DFT results

r2SCAN+U gives ε-FeO2H a field gradient Vzz (Fe) of 1.76 ×10²¹ V/m², a field gradient's asymmetry (Fe) of 0.50, a field gradient Vzz (H) of 2.80 ×10²¹ V/m², a field gradient's asymmetry (H) of 0.06, a quadrupole coupling size (H) of 0.193 MHz and a highest NQR line (H) of 0.148 MHz.
r2SCAN+rVV10 gives InMgCsAs2 (C2/m) a field gradient Vzz (Cs) of 7.58 ×10²¹ V/m², a field gradient's asymmetry (Cs) of 0.75, a quadrupole coupling size (Cs) of 0.629 MHz, a highest NQR line (Cs) of 0.127 MHz, a field gradient Vzz (Mg) of 0.93 ×10²¹ V/m² and a field gradient's asymmetry (Mg) of 0.39.
DFT (r2SCAN) predicts that Ga4Au4Rb (I4/m) has a field gradient Vzz (Rb) of 4.12 ×10²¹ V/m², a field gradient's asymmetry (Rb) of 0.00, a quadrupole coupling size (Rb) of 13.3 MHz, a highest NQR line (Rb) of 6.65 MHz, a field gradient Vzz (Ga) of 4.64 ×10²¹ V/m² and a field gradient's asymmetry (Ga) of 0.55.
DFT (r2SCAN) predicts that V2RuBaO8 (P-3) has a field gradient Vzz (Ba) of -8.50 ×10²¹ V/m², a field gradient's asymmetry (Ba) of 0.21, a quadrupole coupling size (Ba) of 48.5 MHz, a highest NQR line (Ba) of 24.4 MHz, a field gradient Vzz (Ru) of 15.2 ×10²¹ V/m² and a field gradient's asymmetry (Ru) of 0.16.
r2SCAN+rVV10 predicts that Am2Se2S (Cmcm) has a field gradient Vzz (Se) of 3.17 ×10²¹ V/m², a field gradient's asymmetry (Se) of 0.37, a field gradient Vzz (S) of 1.28 ×10²¹ V/m², a field gradient's asymmetry (S) of 0.81, a quadrupole coupling size (S) of 2.14 MHz and a highest NQR line (S) of 1.18 MHz.
r2SCAN+rVV10 predicts that Ba3PN (Pmc2_1) has a field gradient Vzz (P) of 3.15 ×10²¹ V/m², a field gradient's asymmetry (P) of 0.14, a field gradient Vzz (N) of 0.86 ×10²¹ V/m², a field gradient's asymmetry (N) of 0.29, a quadrupole coupling size (N) of 0.424 MHz and a highest NQR line (N) of 0.348 MHz.
DFT (r2SCAN) gives CoNi2Sb6 (P-31m) a field gradient Vzz (Co) of -3.03 ×10²¹ V/m², a field gradient's asymmetry (Co) of 0.00, a quadrupole coupling size (Co) of 30.8 MHz, a highest NQR line (Co) of 6.59 MHz, a field gradient Vzz (Ni) of 1.17 ×10²¹ V/m² and a field gradient's asymmetry (Ni) of 0.00.
DFT (r2SCAN) predicts that Ru2CoV (P4/mmm) has a field gradient Vzz (V) of -0.68 ×10²¹ V/m², a field gradient's asymmetry (V) of 0.12, a quadrupole coupling size (V) of 0.850 MHz, a highest NQR line (V) of 0.182 MHz, a field gradient Vzz (Co) of 2.83 ×10²¹ V/m² and a field gradient's asymmetry (Co) of 0.09.
DFT (r2SCAN) predicts that Mo2W4Ta3 (P-3m1) has a field gradient Vzz (Mo) of 0.77 ×10²¹ V/m², a field gradient's asymmetry (Mo) of 0.00, a quadrupole coupling size (Mo) of 0.407 MHz and a highest NQR line (Mo) of 0.122 MHz.
r2SCAN+rVV10 predicts that C12H24Br2FeN24O6 (P-1) has a field gradient Vzz (Fe) of 3.97 ×10²¹ V/m², a field gradient's asymmetry (Fe) of 0.54, a field gradient Vzz (Br) of -3.75 ×10²¹ V/m², a field gradient's asymmetry (Br) of 0.09, a quadrupole coupling size (Br) of 28.0 MHz and a highest NQR line (Br) of 14.0 MHz.
r2SCAN+rVV10 predicts that C13H17NO3 (P-1) has a field gradient Vzz (N) of -3.79 ×10²¹ V/m², a field gradient's asymmetry (N) of 0.86, a quadrupole coupling size (N) of 1.87 MHz and a highest NQR line (N) of 1.81 MHz.
DFT (r2SCAN) predicts that BaCuZnGe2 (I-4m2) has a field gradient Vzz (Ge) of 7.67 ×10²¹ V/m², a field gradient's asymmetry (Ge) of 0.25, a quadrupole coupling size (Ge) of 36.4 MHz and a highest NQR line (Ge) of 6.03 MHz.